DFT results

When Ag5Cl3I2 (Immm) is calculated with DFT-PBEsol, the lowest optical phonon at the zone centre (negative if imaginary) is 19.58 cm⁻¹.
When ordered In$_{0.5}$Ga$_{0.5}$Bi (R3m) is calculated with DFT-PBE, the density of states within about 0.2 eV of the Fermi level is 0.103 states/eV per atom.
We ran DFT-PBEsol on HfSiO$_4$ (C2/c) (on the lattice of GeSiO4) and found that its electron effective mass is 0.56 m_e.
When A-type Y$_2$O$_3$ is calculated with PET-OMat-S+D3(BJ) (machine-learned potential), the elastic constant C44 is 80.53 GPa.
We ran DFT-PBE on Ga$_3$YN$_4$ (Pc) (on the lattice of InGa3N4) and found that its electron effective mass is 0.22 m_e.
We ran DFT-PBE on SnInAg (Cm) (-2% biaxial strain in the (010) plane) (remark: doubtful) and found that its mean Fermi velocity is 10.31 10⁵ m/s and its energy relative to the unstrained cell is 4.435 meV/atom.
We ran MACE-MPA-0 (machine-learned potential) on AuAgBa$_2$As$_2$ (P$\bar{6}$m2) and found that its formation energy is -0.86 eV/atom.
We ran DFT-r2SCAN on Ga$_2$NAs (Cm) (-0.5% biaxial strain in the (001) plane) and found that its calculated band gap is 0.00 eV.
We ran DFT-r2SCAN on BaFBr (P4/nmm) (on the lattice of BaFCl) and found that its hole mass (harmonic mean over directions) is 1.050 m_e.
We ran MACE-MPA-0 (machine-learned potential) on PdCs$_2$Cl$_4$ (P4/mmm) (remark: without LO-TO splitting) and found that its highest zone-center phonon is 311 cm-1.
When Cu2PbPAs (P4mm) (at 6 GPa) is calculated with DFT-PBE, the volume is 19.6 Å³/atom.
When Janus SnSSe is calculated with PET-OMat-S+D3(BJ) (machine-learned potential), the volume is 24.2 Å³/atom.